Computed values

- Si–Ge bond cleavage in SiH(GeH3)2-GeH3 (a cluster model of SiGe) by OH⁻ in aqueous solution, 3 further explicit waters, etchant at 1 mol/L, associative path: r²SCAN-D4/SMD//B3LYP-D4 (remark: this method missed its lab check; ωB97M-V's barriers for Ge and SiGe are far above those from measured etch rates) Gibbs energy barrier at 25 °C (largest rise from the reactants or any minimum reached first) 55.2 kJ/mol, log10 of the Eyring rate per bond in s⁻¹ (25 °C, 1 mol/L of etchant) 3.1
- near-interface oxygen vacancy in a-HfO2/a-In3GaZn2O8, 0.1 Å into the amorphous HfO2 from interface 1, total charge +2, reaction: H in the O vacancy + H on a nearby anion → the vacancy + H2: r²SCAN + harmonic transition-state theory (remark: one path at one site in one model; the products have a lower arrangement; only H's modes are counted, with one too many at the saddle; no tunnelling; not checked against measurements) kinetic isotope effect on the reverse rate, hydrogen over deuterium (at 125 °C) 1.5, kinetic isotope effect on the reverse rate, hydrogen over deuterium (at 400 °C) 1.4
- hydroxylated monoclinic HfO2(-111), with 2.3 terminal OH and 2.3 bridging OH per nm², surface O atom (bonded to H and 2 Hf, and to Hf of the adsorbate; 0.5 Å below the adsorbate-free surface's top heavy atom) beside reacted HfBr4 (split into Br3Hf (on Hf and O) and Br (on Hf)), coverage 0.76 per nm²: PBEsol ΔSCF on r²SCAN+rVV10 geometries (remark: its lab check passed, but had no case like this; other products may be lower) core-level O 1s binding energy (from the vacuum level of the adsorbate-free surface, calibrated to one measured line) 537.47 eV, core-level O 1s binding-energy shift (relative to the substrate's own line) 2.12 eV
- single Ru adatom on Ta(1 ML, pseudomorphic)/W(110): transition-state theory on RPBE with r²SCAN+rVV10's prefactor (remark: not checked against measurements; the added element's arrangement is assumed) rate per path of hopping in the easiest direction (25 °C) 3.1 s⁻¹, rate per path of hopping in the easiest direction (100 °C) 720 s⁻¹, rate per path of hopping in the easiest direction (250 °C) 360000 s⁻¹, rate per path of hopping in the easiest direction (400 °C) 1.1e+07 s⁻¹